1. germanium, ruthenium substitutional (RuGe): DD-RSH-CAM shortest Ru–Ge bond length, q = 0 2.37 angstrom, ruthenium displacement from the lattice site in the 0 charge state 0.09 angstrom, shortest Ru–Ge bond length, q = -1 2.34 angstrom, ruthenium displacement from the lattice site in the -1 charge state 0.09 angstrom